Calculated properties

triclinic Au3ScO6 [P-1], Cr incorporated on the Sc sublattice (CrSc) by r2SCAN with HSE06 band edges -> PL band width W(300 K) for electron capture by the +1 state 0.35 eV
Ge2ON2 [Cmc21], C on N's site by r2SCAN with HSE06 band edges (remark: further charges may be stable) -> no. of unpaired electrons for defect charge 0 1, no. of unpaired electrons for defect charge -1 0.00